Computed values

Compound & Case & Theory & Remark & Result \\
\hline
gas-phase dissociation PCl2(OEt) → PCl2 + OEt & - & ωB97M-V//ωB97X-D3(BJ) & not checked against measurements; a structure keeps a stray imaginary mode & D_0 3.74 eV \\
gaseous GaBr & name: gallium monobromide & binary-encounter-Bethe (BEB) theory on Hartree-Fock orbitals with an ωB97M-V threshold & not checked against measurements & total electron-impact ionization cross section at 10 eV 0.0719 Å²; total electron-impact ionization cross section at 12 eV 0.738 Å²; total electron-impact ionization cross section at 15 eV 2.14 Å²; total electron-impact ionization cross section at 20 eV 4.12 Å²; total electron-impact ionization cross section at 30 eV 6.18 Å²; total electron-impact ionization cross section at 50 eV 7.46 Å² \\
α-Al$_2$O$_3$ & As at the Al position, charge -2, As relaxed off the site & r²SCAN + T-matrix & not checked against measurements; the defect's scattering is probably a little low; a weak resonance can come from the cell's size & resonance frequency for phonon scattering 4.1 THz \\
antipolar Pbca-ZrO$_2$ with 6.25% of the host cations replaced by scandium and 1.56% of the oxygen sites left vacant to compensate & clamped to the polar phase's (111) plane at +1% biaxial strain, in its own lowest orientation, one quasi-random Zr30Sc2O63 cell & HSE06 on r²SCAN+rVV10 geometries & not checked against measurements & top of the occupied states relative to that of the polar orthorhombic Pca2_1 film, anion-aligned -0.10 eV; E$_{CBM}$ − E$_{CBM}$(polar Pca21 film), aligned at the anions -0.01 eV \\
reaction cyclo[CH(SiH)CHCHCHCH]* → (Cp)* + SiH* on Sc/Si-terminated ScSi(010) (axes c < a < b) & - & rev-vdW-DF2 & this method missed its lab check; the program warned about an electronic state; the saddle has no imaginary mode on a rigid slab & activation energy (E$_a$) relative to the adsorbed reactant state 0.26 eV \\
C15 ZrMo$_2$ & - & DFT-r2SCAN & not checked against measurements & electron-phonon mass enhancement parameter λ 0.291; transport electron-phonon coupling constant λ$_{tr}$ 0.301; ω$_{log}$ 18.8 meV \\
m-Hf$_{0.5}$Zr$_{0.5}$O$_2$ (110) slab in vacuum (P21/c, 8 cation layers) & Hf and Zr in alternate planes, with 3 × (O replaced by NH) on each face per 38 Å² cell & LDA on r²SCAN+rVV10 geometries & not checked against measurements & γ$_{surf}$ (mean of both faces, relative to the crystal and free NH3 and H2O at 0 K) 2.92 J/m2; formation energy relative to bulk monoclinic P21/c and gas-phase NH$_3$ and H$_2$O at 0 K 869.3 meV per cation; energy of the uncleaved crystal above the bulk monoclinic phase (space group P21/c) 0.3 meV per cation; total-energy change per substitution of NH for O on the bare film, with uptake of NH$_3$ and release of H$_2$O (negative when energetically favoured) 1.015 eV \\
amorphous In-Ga-Zn-O (In:Ga:Zn = 1:1:4) & O atom (bonded to 1 Ga and 3 Zn; to 1 In, 1 Ga and 2 Zn without the defect; 3.53 Å from the defect) at interstitial H (charge +1; as a hydroxyl; nearest metals Zn at 2.3 Å, Zn at 2.4 Å, Zn at 2.4 Å, Zn at 2.6 Å and Zn at 2.7 Å) & DFT-r2SCAN & not checked against measurements; a learned potential made the glass; includes a lasting rearrangement of the glass; without the cell's charged background, about 0.2 eV higher per unit of positive charge; with the core hole its sign may differ & O 1s binding energy shift without final-state effects, relative to the O average in the defect-free film -0.49 eV; change in the atom's initial-state O 1s binding energy on introducing the defect -0.25 eV \\